{"compound": "dissociation of adsorbed CCHCHCHCHC into 2 adsorbed CHCHC on the Si-terminated Mo5Si3(110) surface", "method": "rev-vdW-DF2", "remark": "not checked against measurements", "reaction energy (each species adsorbed separately) [eV]": 0.54}